Computed values

α-quartz GeO2, aluminum substitutional on germanium neighboring an oxygen vacancy, charge 0, spin 1/2, about C1 symmetry, nucleus: O with 2 Ge at 1.74 to 1.75 Å, 3.32 Å from the atom with the most spin by r2SCAN on HSE06 geometries => ¹⁷O quadrupole coupling constant -7.23 MHz, Voronoi atomic spin population ρ 0.013 electrons
a-SiO2 (4.1 OH/nm²), band of the umbrella of CH3 bonded to Si (mixed with the twist of CH2 bonded to C and N; 3 modes per cell) at the reacting site after the step O-H* + SiMe3(NC4H8) → O-SiMe2(NC4H8)* + CH4, A_cell = 1.5 nm² by rev-vdW-DF2 (remark: such values missed their lab check in r2SCAN+rVV10; one small patch, and a learned potential made the glass; the product may have lower forms) => harmonic vibrational frequency (intensity-weighted average) 1246 cm-1
bare TiO2 anatase (101), reaction ZrCl4 → ZrCl3* + Cl* (dissociative adsorption), lateral cell size 1.16 nm² by transition-state theory on r2SCAN+rVV10 (remark: this method missed its lab check on barriers; a higher saddle may lie on the way) => decadic logarithm of the unimolecular rate constant (s⁻¹) for reaction of the adsorbed complex at 100 °C 0.7, decadic logarithm of the unimolecular rate constant (s⁻¹) for reaction of the adsorbed complex at 200 °C 3.5, decadic logarithm of the unimolecular rate constant (s⁻¹) for reaction of the adsorbed complex at 300 °C 5.3, decadic logarithm of the unimolecular rate constant (s⁻¹) for reaction of the adsorbed complex at 400 °C 6.6
rock salt MgO, aluminum substitutional on magnesium neighboring a fluorine substitutional on oxygen, ground-state configuration in each charge state by DD-r2SCAN (remark: the pair may not be bound; not checked against measurements) => ε(+2/0) − E_v 7.34 eV, pressure coefficient of the (+2/0) charge transition level with respect to the valence band edge 28 meV/GPa, pressure dependence of the (+2/0) level depth below E_C, d(E_C − E_T)/dP 37 meV/GPa
elementary step CH3CH2I* ⟶ CH2CH2I* + H* on a Ru(0001) surface precovered with 2,4-dimethylpentadienyl (C7H11) at 1.3 nm⁻², 1.59 nm² cell, dmpd: 2,4-dimethylpentadienyl by optB88-vdW//rev-vdW-DF2 (remark: the same calculation in rev-vdW-DF2 missed its lab check on clean surfaces' barriers; the saddle is mainly another motion than the bond's breaking; a reactant or product has no intact minimum; the clean surface's cell may differ in width; the clean surface's value is doubtful; further bonds break past the saddle) => change in apparent activation energy relative to the clean surface, both measured from the gas phase 0.18 eV
carbon-doped oxide (SiCOH) with one CH3 per Si (amorphous Si22C22O33H66 model), reaction Si-O + CH3OH → Si-OCH3 + H-O of one molecule with one Si-O bond, a single 1.63 Å bond, picked for its low TS energy, between the attacked Si (bound to 3 O, 1 C) and the leaving O (bound to 2 Si, bond angle 132°) by PBE0-D3(BJ) on r2SCAN+rVV10 geometries (remark: the same calculation in r2SCAN+rVV10 missed its lab check on reaction energies; the glass is a bond-switching model) => product-state energy with the free molecule plus empty glass as the zero of energy (negative = more stable) 0.10 eV
hydroxyl-covered monoclinic HfO2(-111) with OH densities of 2.3 nm⁻² (terminal) and 2.3 nm⁻² (bridging), Ta atom (bonded to 5 F, and to 2 O of the surface) of intact adsorbed TaF5, adsorbed at an areal density of 0.76/nm² by HSE06 ΔSCF on r2SCAN+rVV10 geometries (remark: not checked against measurements; partly dissociated, with a bond stretched by over 18%; a bond of the surface opens; less sure for a transition metal in a compound) => tantalum 4f7/2 core-electron binding energy shift (ΔCEBE) from Ta bonded to 5 F in gaseous TaF5 -3.18 eV
atomic F on the Co/Si-terminated CoSi2(110) surface, 1.2 F atoms/nm², most stable site by rev-vdW-DF2 => largest shift in a host atom's position 0.16 Å, host deformation energy 0.12 eV
amorphous ternary oxide containing indium and zinc in a mole ratio of 5 to 1, In atom (bonded to 5 O; 2.86 Å from the defect) at an O vacancy holding two H (charge +2; as one H on metal and a hydroxyl; the missing O was bonded to 3 In; nearest metals In at 1.9 Å, In at 2.2 Å, In at 2.7 Å, In at 3.1 Å and In at 3.3 Å) by r2SCAN meta-GGA (remark: not checked against measurements; a learned potential made the glass; without the cell's charged background, about 0.2 eV higher per unit of positive charge; with the core hole its sign may differ) => initial-state In 1s core-level binding energy shift relative to the In average in the defect-free film -0.03 eV, In 1s binding energy shift without final-state effects, relative to the same atom in the absence of the defect 0.17 eV
Al3Os2 (I4/mmm) by PBEsol on rescaled r2SCAN geometries => bulk density of states at the Fermi energy 0.339 states/(eV atom)
amorphous phase of In-Ga-Zn-O with 4:1:1 cation stoichiometry, O atom (bonded to 2 In and 1 Ga; 2.60 Å from the defect) at an O vacancy holding two H (charge +2; as one H on metal and a hydroxyl; the missing O was bonded to 3 In and 1 Zn; nearest metals In at 2.1 Å, In at 2.3 Å, Zn at 2.3 Å, In at 2.6 Å and Ga at 3.3 Å) by r2SCAN meta-GGA (remark: not checked against measurements; a learned potential made the glass; without the cell's charged background, about 0.2 eV higher per unit of positive charge; with the core hole its sign may differ) => initial-state O 1s core-level binding energy shift relative to the O average in the defect-free film 0.25 eV, O 1s binding energy shift without final-state effects, relative to the same atom in the absence of the defect 0.17 eV
diamond cubic Si (Fd-3m), Se on Si's site next to interstitial O, charge +1, spin 1/2, about Cs symmetry, nucleus: Si with 4 Si at 2.35 to 2.36 Å, 3.7 Å from the atom with the most spin, mean of 2 alike by r2SCAN on HSE06 geometries (remark: probably depends on the cell's size; the isotropic part lacks core polarization) => ²⁹Si isotropic hyperfine coupling constant -19.0 MHz, anisotropic ²⁹Si hyperfine constant b (A∥ = a + 2b) -0.97 MHz
decomposition of CH3CHCH2* to CH3CHCH* and H* on the Sc/Si-terminated (010) surface of ScSi indexed with c < a < b by harmonic transition-state theory on rev-vdW-DF2 (remark: this method missed its lab check on barriers) => log10 k_fwd (s⁻¹) at 200 °C 6.2, log10 k_fwd (s⁻¹) at 300 °C 7.5, log10 k_fwd (s⁻¹) at 400 °C 8.5, log10 of the reverse reaction rate per site in s⁻¹ at unit coverages and 300 °C 5.9, log₁₀ of the surface reaction probability per collision from the gas phase at 300 °C -2.5
Si-O scission of Si(CF3)(OH)2-OSiH3 by H2O aided by H3PO4 in water, modelling a low-k film or a silane-derived monolayer, 1 M etchant, 3 more waters treated explicitly, associative channel, distinct from the lowest-lying path found by LC-ωPBE-D3(BJ)/SMD//B3LYP-D4 (remark: this method missed its lab check) => effective activation Gibbs energy at 25 °C (maximum rise above the lowest preceding minimum, reactants included) 52.3 kJ mol⁻¹
a shorted capacitor of polar (Pca21) ZrO2 (001) between W(110) electrodes, 8 cation planes thick, bcc W strained to fit the film, abrupt single-domain model, polarization counted from cubic fluorite, with 1/2 N added for each outermost cation at its top interface, polarized toward the top interface by HSE06 band edges on the r2SCAN+rVV10 line-up (remark: this method missed its lab check) => electron SBH at the interface on the tail side of the polarization vector 1.95 eV, electron barrier height for polarization directed toward the interface 1.87 eV, p-type Schottky barrier with polarisation pointing away from the interface 3.61 eV, hole SBH at the interface on the head side of the polarization vector 3.69 eV
amorphous phase of In-Ga-Zn-O with 3:1:1 cation stoichiometry, O atom (bonded to 3 In; 3.35 Å from the defect) at an O vacancy holding two H (charge +2; as one H on metal and a hydroxyl; the missing O was bonded to 3 In and 1 Zn; nearest metals In at 2.1 Å, In at 2.2 Å, Zn at 2.7 Å, In at 2.7 Å and Zn at 2.9 Å) by LAK on r2SCAN geometries (remark: such values missed their lab check; a learned potential made the glass) => oxygen-17 quadrupolar coupling C_Q 4.64 MHz